Li3YBi2Se6 in C2/m by r²SCAN shifted to the HSE06 gap => refractive index at 589 nm (nearly perpendicular to the ab plane) 3.31, refractive index at 589 nm (at 3° from a) 3.55, refractive index at 589 nm (along b) 3.56
K2AgSbS4 in Pnn2 by r²SCAN+rVV10 shifted to the HSE06 gap => refractive index at 589 nm (along a) 2.42, refractive index at 589 nm (along b) 2.41, refractive index at 589 nm (along c) 2.32
C6H5AgN2O2S in P2_12_12_1 by r²SCAN+rVV10 shifted to the HSE06 gap => refractive index at 589 nm (along a) 1.93, refractive index at 589 nm (along b) 1.91, refractive index at 589 nm (along c) 2.02
LaHICl in P6_3mc by r²SCAN+rVV10 shifted to the HSE06 gap => refractive index at 589 nm (across c) 2.18, refractive index at 589 nm (along c) 2.10
CsCdAsO4 in P2_1/m by r²SCAN shifted to the HSE06 gap => refractive index at 589 nm (along b) 1.73, refractive index at 589 nm (at 30° from c) 1.73, refractive index at 589 nm (at 12° from a) 1.78
K4BiSc3O8 in R-3m by r²SCAN shifted to the HSE06 gap with spin–orbit coupling => refractive index at 589 nm (across c) 2.11, refractive index at 589 nm (along c) 1.97
SrMnB2O5 in Pbca by r²SCAN+U shifted to the HSE06 gap => refractive index at 589 nm (along a) 1.74, refractive index at 589 nm (along b) 1.75, refractive index at 589 nm (along c) 1.71
AgAlSiSe4 in I-4 by r²SCAN+rVV10 shifted to the HSE06 gap => refractive index at 589 nm (across c) 2.61, refractive index at 589 nm (along c) 2.56
ErOF in R-3m by r²SCAN shifted to the HSE06 gap => refractive index at 589 nm (across c) 1.79, refractive index at 589 nm (along c) 1.77
beta-SnS in Cmcm by r²SCAN+rVV10 shifted to the HSE06 gap => refractive index at 589 nm (along a) 5.64, refractive index at 589 nm (along b) 4.40, refractive index at 589 nm (along c) 5.41 [measured: SnS (orthorhombic): refractive index = 3.6 (single crystal, infrared, extrapolated to zero wavelength, excluding lattice and free-carrier parts, infrared reflection)]
Sr7O(BO3)4 in C2/c by r²SCAN shifted to the HSE06 gap => refractive index at 589 nm (at 39° from a) 1.73, refractive index at 589 nm (at 39° from c) 1.73, refractive index at 589 nm (along b) 1.74
ZnBeGe2N4 in I-4 by r²SCAN shifted to the HSE06 gap => refractive index at 589 nm (across c) 2.26, refractive index at 589 nm (along c) 2.27
MnTe2O5 in Pbcn by r²SCAN+U shifted to the HSE06 gap => refractive index at 589 nm (along a) 2.14, refractive index at 589 nm (along b) 2.16, refractive index at 589 nm (along c) 2.16
TlAlF4 in C2/c by r²SCAN shifted to the HSE06 gap => refractive index at 589 nm (perpendicular to the bc plane) 1.67, refractive index at 589 nm (along b) 1.74, refractive index at 589 nm (along c) 1.75
C16H14ClNO4 in P-1 by r²SCAN+rVV10 shifted to the HSE06 gap => refractive index at 589 nm (at 45° from b) 1.60, refractive index at 589 nm (at 50° from b) 1.93, refractive index at 589 nm (at 41° from a) 2.03
Cs4HTeCl in I4mm by r²SCAN+rVV10 shifted to the HSE06 gap => refractive index at 589 nm (across c) 1.93, refractive index at 589 nm (along c) 1.94
C21H15BrO in Cc by r²SCAN+rVV10 shifted to the HSE06 gap => refractive index at 589 nm (along b) 1.64, refractive index at 589 nm (nearly perpendicular to the ab plane) 1.98, refractive index at 589 nm (at 8° from a) 2.68
BeCdSn2As4 in I-42m by r²SCAN+rVV10 shifted to the HSE06 gap => refractive index at 589 nm (across c) 4.15, refractive index at 589 nm (along c) 4.46
FrOH·H2O in Amm2 by r²SCAN shifted to the HSE06 gap => refractive index at 589 nm (along a) 1.63, refractive index at 589 nm (along b) 1.66, refractive index at 589 nm (along c) 1.63
NaMoO3F in P2_1/m by r²SCAN shifted to the HSE06 gap => refractive index at 589 nm (at 12° from c) 1.88, refractive index at 589 nm (along b) 1.95, refractive index at 589 nm (at 32° from a) 2.06
B3N3H3F3 in R-3c by r²SCAN+rVV10 shifted to the HSE06 gap => refractive index at 589 nm (across c) 1.57, refractive index at 589 nm (along c) 1.45
NaTlSO4 in P31c by r²SCAN shifted to the HSE06 gap => refractive index at 589 nm (across c) 1.68, refractive index at 589 nm (along c) 1.67
EuSc(BO3)2 in R-3 by r²SCAN shifted to the HSE06 gap => refractive index at 589 nm (across c) 1.92, refractive index at 589 nm (along c) 1.81
KBaVO4 in Pnma by r²SCAN shifted to the HSE06 gap => refractive index at 589 nm (along a) 1.88, refractive index at 589 nm (along b) 1.88, refractive index at 589 nm (along c) 1.87